Simulation summary

- InGaS2 in P-3m1, isolated sheet, 1-layer: PBEsol+D3(BJ) (remark: doubtful) electron affinity 4.5 eV